According to DFT-HSE06, IrRu$_{2}$CoSc$_{2}$ (#12) has a ΔH$_{f}$ of -0.58 eV atom⁻¹.
According to MS-PBEl, SnGe$_{2}$Sb$_{2}$Te$_{6}$ (#160) (remark: doubtful: it includes the strain energy of another functional's geometry) has a ΔH$_{f}$ of -0.10 eV atom⁻¹.
At the SCAN+rVV10 level, Nb$_{2}$WTaS$_{8}$ (#156) shows a ΔH$_{f}$ of -1.13 eV atom⁻¹.
At the r2SCAN+rVV10 level, ordered W$_{0.75}$Mo$_{0.25}$ (#65) shows a ΔH$_{f}$ of 0.00 eV atom⁻¹.
According to rVV10, GaB$_{2}$As$_{3}$ (#44) has a ΔH$_{f}$ of 0.04 eV atom⁻¹.
According to DFT-PBEsol, Ga$_{4}$YN$_{5}$ (#87) has a ΔH$_{f}$ of -0.44 eV atom⁻¹.
At the TM level, Al4AsSb3 (P-4m2) shows a ΔH$_{f}$ of -0.11 eV atom⁻¹.
According to SevenNet-l3i5 (machine-learned potential), PtCdH$_{6}$ (#148) has a ΔH$_{f}$ of 0.08 eV atom⁻¹.
At the RPA@r2SCAN level, ordered Mg$_{0.5}$Zn$_{0.5}$S (#160) shows a ΔH$_{f}$ of -1.43 eV atom⁻¹.
According to MACE-MPA-0 (machine-learned potential), Al$_{5}$PBi$_{2}$Sb$_{2}$ (#160) has a ΔH$_{f}$ of -0.09 eV atom⁻¹.
At the PET-OMat-S (machine-learned potential) level, InGa2BAs2P2 (Cm) shows a ΔH$_{f}$ of -0.13 eV atom⁻¹.
According to optB86b-vdW, CaGeTe2 (Pm) has a ΔH$_{f}$ of -0.90 eV atom⁻¹.
At the DFT-HSE06 level, PdPt$_{5}$ (#123) (remark: doubtful: it includes the strain energy of another functional's geometry) shows a ΔH$_{f}$ of -0.01 eV atom⁻¹.
At the SCAN+rVV10 level, PdSb$_{2}$ (#58) shows a ΔH$_{f}$ of -0.41 eV atom⁻¹.
According to rVV10, W2O2Cl5F (C2/m) has a ΔH$_{f}$ of -1.56 eV atom⁻¹.
According to PET-OMAD-S (machine-learned potential), In3P2As (Pmm2) has a ΔH$_{f}$ of -0.20 eV atom⁻¹.